ordered Cd$_{0.25}$Zn$_{0.75}$S(11-20) (P3m1, #156) (3.9 Å thick film) was studied in PET-OMat-S+D3(BJ) (machine-learned potential), where its surface energy per unit area equals 0.50 J/m².